Computed values

Calculations on tetragonal Na₂BaSiO₄ (I4̄2m, tetragonal) with r2SCAN yield a 5p orbital population per Ba atom (occupied states) of 5.9, a VBM-referenced center of mass of the occupied Ba 5p partial DOS of -10.84 eV, a 3p orbital population per Si atom (occupied states) of 0.9, a VBM-referenced center of mass of the occupied Si 3p partial DOS of -3.16 eV, a 2p orbital population per O atom (occupied states) of 5.3 and a VBM-referenced center of mass of the occupied O 2p partial DOS of -1.65 eV.

Calculations on orthorhombic calcium borohydride diammoniate (Ca(NH₃)₂(BH₄)₂) (Pbcn, orthorhombic) with r²SCAN+rVV10 yield a 2p orbital population per B atom (occupied states) of 2.9, a VBM-referenced center of mass of the occupied B 2p partial DOS of -1.22 eV, a 2p orbital population per N atom (occupied states) of 4.4, a VBM-referenced center of mass of the occupied N 2p partial DOS of -3.57 eV, a 1s orbital population per H atom (occupied states) of 0.8 and a VBM-referenced center of mass of the occupied H 1s partial DOS of -3.18 eV.

Calculations on monoclinic C₆H₁₆In₂N₂Se₅ (C2/c, monoclinic) with r²SCAN+rVV10 yield a 5p orbital population per In atom (occupied states) of 1.4, a VBM-referenced center of mass of the occupied In 5p partial DOS of -3.74 eV, a 2p orbital population per C atom (occupied states) of 3.0, a VBM-referenced center of mass of the occupied C 2p partial DOS of -5.59 eV, a 4p orbital population per Se atom (occupied states) of 4.6 and a VBM-referenced center of mass of the occupied Se 4p partial DOS of -1.51 eV.

Calculations on HfSi2 (Fddd) with r2SCAN yield a 5d orbital population per Hf atom (occupied states) of 3.4, an E_F-referenced center of mass of the occupied Hf 5d partial DOS of -2.60 eV, a 3p orbital population per Si atom (occupied states) of 2.7 and an E_F-referenced center of mass of the occupied Si 3p partial DOS of -3.59 eV.